Calculated properties

## gaseous MoFCl3, name: trichlorofluoromolybdenum
binary-encounter-Bethe (BEB) theory on Hartree-Fock orbitals with an ωB97M-V threshold results
remark: not checked against measurements; Hartree-Fock's electronic state may differ from DFT's
electron-impact total ionization cross section (TICS) at 70 eV: 13.4 Å²
electron-impact total ionization cross section (TICS) at 100 eV: 13.2 Å²
electron-impact total ionization cross section (TICS) at 200 eV: 10.7 Å²
electron-impact total ionization cross section (TICS) at 500 eV: 6.42 Å²
electron-impact total ionization cross section (TICS) at 1000 eV: 3.92 Å²

## the reaction Rh(CH2CHCH2)2* + H* → Rh(CH2CHCH2)* + CH3CHCH2* on Rh(211)
rev-vdW-DF2 results
remark: this method missed its lab check; the saddle is only one stage's, and another may be higher; DFT didn't follow the whole path; an earlier saddle may be higher
activation energy Ea (reference: reactants adsorbed separately): 0.82 eV

## bare Ir(111), surface Ir atom (bonded to 9 Ir, and to Cl of the adsorbate; level with the adsorbate-free surface's top heavy atom; one of 6 alike) beside reacted SnCl4 (split into Cl3Sn (on Ir) and Cl (on Ir)), coverage 0.98 per nm²
r2SCAN+rVV10 results
remark: other products may be lower
min. Ir-Ir bond distance: 2.64 angstrom
maximum bond distance r_max(Ir–Ir): 2.78 angstrom
Ir–Cl bond length to the adsorbate: 2.50 angstrom

## polar orthorhombic (Pca21) Hf0.5Zr0.5O2 with Al on 12.5% of the cation sites, Ce on 6.25% of the cation sites and compensating vacancies on 3.12% of the O sites, stress-free, one quasi-random Hf13Zr13Al4Ce2O62 cell, lowest unconstrained path found for polarization reversal in 32 formula units
HSE06 on r2SCAN+rVV10 geometries results
computed band gap Eg (at the transition state): 3.25 eV

## PtAl2 (Fm-3m), fluorite-type structure, in tension along [111], other stresses relaxed
r2SCAN results
remark: past the first instability in r2SCAN
σ_true (tension, ε = 17.5%): 15.2 GPa
σ_true (tension, ε = 20%): 15.9 GPa
σ_true (tension, ε = 22.5%): 16.7 GPa
σ_true (tension, ε = 25%): 17.6 GPa
σ_true (tension, ε = 27.5%): 18.3 GPa
σ_true (tension, ε = 30%): 18.5 GPa

## SiH2(NHtBu)2 adsorbed on fluorinated α-Al2O3(0001), with 15.3 bridging F per nm², adsorbed without dissociation, 0.73/nm²
HSE06-D3//r2SCAN+rVV10 results
remark: not checked against measurements
E_ads (negative for stable adsorption): -0.68 eV

## amorphous InGaZnO4 (cooled at 3 K/ps), Ga atom (bonded to 4 O; 3.46 Å from the defect) at an O vacancy (charge +2; the missing O was bonded to 2 In and 1 Zn; nearest metals In at 2.2 Å, Zn at 2.5 Å, Ga at 2.9 Å, In at 3.4 Å and Zn at 3.5 Å)
r2SCAN results
remark: not checked against measurements; a learned potential made the glass; without the cell's charged background, about 0.2 eV higher per unit of positive charge; with the core hole its sign may differ
ΔEB(Ga 1s, initial state) with respect to the pristine-film Ga average: 0.17 eV
initial-state chemical shift of the Ga 1s XPS binding energy from the same atom's defect-free value: 0.16 eV

## Ni₃Si (Pm3̄m), off-center O_Ni
LAK + defect scattering theory results
remark: not checked against measurements
dρ_0/dc (c → 0): 59.3 μΩ cm per at.%

## a-In–Ga–Zn–O with cation ratio In:Ga:Zn = 2:2:1, O atom (bonded to 2 In and 1 Ga; 3.76 Å from the defect) at interstitial H (charge -1; as H on metal; nearest metals Ga at 1.8 Å, Zn at 1.9 Å, In at 2.0 Å, Ga at 3.3 Å and Zn at 3.7 Å)
LAK on r2SCAN geometries results
remark: such values missed their lab check; a learned potential made the glass; usually not the lowest form at this charge
¹⁷O quadrupolar coupling constant C_Q: 4.69 MHz

## rutile-type TiO₂ with 1 Si substituted for Ti per 8 formula units, film orientation: (110), biaxial strain: -2%, SG: C2/m
PBEsol results
remark: not checked against measurements; for one orientation of the dopants
lowest optical phonon frequency ω(Γ) for the 24-atom cell with no LO-TO correction: 80 1/cm
highest optical phonon frequency at q = 0 (24-atom cell, no non-analytical correction): 854 1/cm

## a free-standing (101) film of 5 cation layers cut from tetragonal (P42/nmc) Hf0.5Zr0.5O2, indexed on a 3.6 × 3.6 × 5.2 Å cell, Hf and Zr in alternate planes, with 1 HCl taken up on each face per 45 Å² cell
r2SCAN on r2SCAN+rVV10 geometries results
remark: not checked against measurements; sensitive to the arrangement of H
magnitude of the vacuum-level offset between the two faces: 0.01 eV

## bilayer of a-HfO₂ on top of a-In₃GaZn₂O₈, In atom (bonded to 4 O at 2.06 to 2.20 Å and 1 N at 2.20 Å; bonded to the added N; 3.1 Å into the amorphous In3GaZn2O8 from the interface) at N on O's site with added H (charge 0; 2.4 Å into the amorphous In3GaZn2O8 from the interface) in a stack
HSE06 ΔSCF results
remark: atoms' shifts narrowly missed their lab check; one small model of the interface; a lower structure may be missing
In 3d chemical shift relative to the same atom in the absence of the defect: -0.16 eV

## La-doped wurtzite Al₀.₇₅Sc₀.₂₅N with La on 2.08% of cation sites, zero stress, single Al₃₅Sc₁₂LaN₄₈ SQS, homogeneous polarization switching via the nonpolar h-BN-like phase
r2SCAN+rVV10 results
remark: not checked against measurements
polarization reversal barrier: 143.4 meV per formula unit
energy of the switched state referenced to the as-built state, dopants staying on the same sites: 12.8 meV per formula unit
c-axis spontaneous polarization, half the polarization change on switching: 116.7 μC/cm2

## diamond cubic Si (Fd3̄m), germanium at a substitutional site paired with hydrogen at an interstitial site (Ge_{Si}–Hᵢ), charge 0, spin 1/2, about C3v symmetry, nucleus: Si with 4 Si at 2.33 to 2.36 Å, 3.52 Å from the atom with the most spin, mean of 3 alike
HSE06 results
remark: this charge is never the stable one; probably depends on the cell's size
spin-up minus spin-down electron count in the atom's Voronoi cell: 0.015 electrons
local s-channel spin population (PAW-sphere projection): 0.001 electrons
integrated p spin density inside the atomic PAW sphere: -0.001 electrons
integrated d spin density inside the atomic PAW sphere: 0.002 electrons

## 2H-WS₂ (P6₃/mmc), rhodium atom occupying a tungsten lattice site (Rh_{W}), using elemental reference phases for the atomic chemical potentials
HSE06 results
remark: a lower state may be missing; a hybrid suits this metal reservoir poorly; not checked against measurements
formation energy (charge -2, Fermi level at VBM): 5.93 eV

## 3C-SiC (F-43m), Au on C's site
r2SCAN results
Bader charge of the Au atom in charge state +3: -1.12 e
Bader charge of the Au atom in charge state +2: -1.37 e
Bader charge of the Au atom in charge state +1: -1.42 e

## gas-phase reaction between MoOCl₄ and atomic H yielding MoOCl₃ and HCl by abstraction
ωB97M-V//ωB97X-D3(BJ) results
remark: this method missed its lab check on activation energies
activation enthalpy ΔH‡ at 298 K for the doublet pathway from isolated reactants: 3.8 kJ mol⁻¹

## zinc-blende CdTe (F-43m), Cu on Cd's site
DD-RSH-CAM results
remark: this method missed its lab check on levels
300 K emission peak width (FWHM) for capture of a CBM electron by the 0 charge state: 0.25 eV

## quartz (SiO₂) (P3₂21), magnesium atom occupying a silicon lattice site paired with a tin atom occupying a silicon lattice site (Mg_{Si}–Sn_{Si}), spin magnetic moments of 0 and 1 μB in charge states 0 and -1, respectively
DD-r2SCAN results
remark: it has rearranged away from the named sites; a lower electronic state was found; one vibration describes it poorly; the carrier changes its orbital on the way; from an extrapolated curve; such barriers missed their lab check, and real ones can be far lower
classical activation energy for electron capture at charge 0, from the CC diagram: 0.09 eV

## bare molybdenum(110), reaction [C5H7O2]* + MoO2Cl2 → Cl* + [C5H7O2]MoO2Cl* at a full inhibitor layer of acetylacetone (enol) (bound by Hacac → C5H7O2* + ½ H2; 3.3 per nm²), A = 1.54 nm² per cell
rev-vdW-DF2//r2SCAN+rVV10 results
remark: not checked against measurements; an unconfirmed saddle; the adsorbed precursor is ionized, so this holds only at about one per cell
barrier height measured from the adsorbed state: 1.53 eV

## third intermediate in the aqueous cleavage of the Si-N bond of Si(NHSiH3)2F-NHSiH3 (a cluster model of silicon nitride) by H2O2 (keeping its O-O bond), 3 further explicit waters, etchant at 1 mol/L, associative path; at this point: adduct
B3LYP-D4/C-PCM results
Si–N_LG distance (LG: leaving group): 1.888 angstrom
Si–O distance to the incoming group: 1.796 angstrom
∠(new ligand–central atom–leaving group): 88 °

## gas-phase abstraction WH2Cp2 + NH2 → WHCp2 + NH3
PBE0-D3(BJ)//ωB97X-D3(BJ) results
remark: the same calculation in ωB97M-V missed its lab check on activation energies; strong spin-orbit coupling is left out
activation enthalpy ΔH‡ at 298 K for the doublet pathway from isolated reactants: -13.5 kJ mol⁻¹

## stepped Ru(101̄5) with one Ru atom at a depth of 0.8 Å replaced by Ta
RPBE on rescaled rev-vdW-DF2 geometries results
remark: the same calculation in rev-vdW-DF2 missed its lab check on pure metals
Ta_Ru defect formation energy with chemical potentials from solid Ta and solid Ru: -1.05 eV
E_segr from a like site at 3.9 Å depth to this site (negative if exothermic): -0.17 eV

## rhombohedral AlF₃, zinc at an interstitial site (Znᵢ)
DD-RSH-CAM results
remark: a lower state may be missing; this method missed its lab check on levels
zero-phonon line for hole capture in charge state +1: 9.87 eV
relaxation energy for hole capture in charge state +1: 2.28 eV
mean phonon energy ħω for hole capture at q = +1: 58 meV
lower-bound estimate of the Huang–Rhys parameter S for hole trapping in charge state +1: 39.2
classical barrier ΔEb for non-radiative hole capture in the +1 charge state: 6.32 eV
emission peak energy for radiative hole capture in charge state +1: 7.59 eV

## the gas-phase dissociative electron attachment e⁻ + MoCp2Me2 → MoCpMe2 + Cp⁻
ωB97M-V//ωB97X-D3(BJ) results
remark: not checked against measurements; a ground state's spin is unsure
0 K thermochemical limit for the reaction: 1.86 eV

## a-HfO₂ slab with 6.7 surface OH per nm², reaction O-H* + Hf(NMe2)4 → O-Hf(NMe2)3* + HNMe2 (Hf(NMe2)4 = tetrakis(dimethylamido)hafnium) at a full inhibitor layer of iodoethane (bound by EtI → C2H5* + I*; 1.7 per nm²), A = 1.19 nm², P = 10 Pa
transition-state theory on HSE06-D3(BJ)//r2SCAN+rVV10 results
remark: not checked against measurements; crowded by its periodic images; one patch of a glass that a learned potential made; other bonds change too; with estimated vibrations
log10 of net reaction events per site per second at 150 °C, disregarding competing reactions: 4.1
log10 of net reaction events per site per second at 250 °C, disregarding competing reactions: 4.1
log10 of net reaction events per site per second at 350 °C, disregarding competing reactions: 4.0

## dissociation of SiIOH* into SiOH* and I* on Si-terminated hexagonal MoSi₂(101̄1)
r2SCAN+rVV10//rev-vdW-DF2 results
remark: the same calculation in rev-vdW-DF2 missed its lab check; the saddle has no imaginary mode on a rigid slab; the barrier may be too low, as DFT didn't follow the whole path
energy barrier for the surface reaction from the adsorbed initial state: 0.36 eV

## aqueous-phase attack of the HF₂⁻ ion that cleaves the Si–N bond of Si(NHSiH₃)(NH₂)₂-NH₂ (a cluster representing silicon nitride), 3 extra explicit H2O, [etchant] = 1 M, associative pathway
LC-ωPBE-D3(BJ)/SMD//B3LYP-D4 results
remark: this method missed its lab check
relative Gibbs energy of the pre-reactive complex (25 °C, separated reactants as zero): 14.8 kJ mol⁻¹
first transition-state free energy referenced to the reactants at infinite separation (silicon–fluorine bond formation, 25 °C): 30.3 kJ mol⁻¹
G_rel of the intermediate (adduct, 25 °C, separated reactants as reference): -22.9 kJ mol⁻¹
ΔG(isolated reactants → transition state 2) for cleavage of the Si–N bond at 25 °C: -8.2 kJ mol⁻¹
ΔG of the product complex vs. separated reactants (25 °C): -27.9 kJ mol⁻¹

## decomposition SiF₃CH₃* → SiF₂CH₃* + F* over Ni-terminated δ-Ni₂Si(100), indexed with b < a < c
rev-vdW-DF2 results
remark: this method missed its lab check; the saddle is mainly another motion than the bond's breaking
energy barrier for the surface reaction from the adsorbed initial state: 1.06 eV
ETS relative to the gas-phase reactant: 0.64 eV

## a-In–Ga–Zn–O with cation ratio In:Ga:Zn = 1:3:6, Zn atom (bonded to 4 O at 1.90 to 2.03 Å), defect-free, melt-quenched sample 1
r2SCAN with semicore states results
remark: such values missed their lab check; a learned potential made the glass
nuclear quadrupole coupling constant C_Q of ⁶⁷Zn: -12.9 MHz

## PtSi(011) surface reaction cyclo[CH₂CH₂CH₂CHCH]* → cyclo[CH₂CH₂CHCHCH]* + H* (silicon termination, unit cell with b < a < c)
r2SCAN+rVV10//rev-vdW-DF2 results
remark: the same calculation in rev-vdW-DF2 missed its lab check; no saddle, as the path falls straight to the products
activation energy along the proposed path, from the adsorbed reactant: 1.21 eV
maximum energy along the proposed reaction path, relative to the gas-phase reactant: -0.96 eV

## polar orthorhombic (Pca21) HfO₂ with Tm on 12.5% of the cation sites and compensating vacancies on 3.12% of the O sites, fully relaxed, single Hf₂₈Tm₄O₆₂ SQS
PBEsol results
remark: not checked against measurements; 4f levels left out
computed band gap Eg (counting any defect levels): 3.83 eV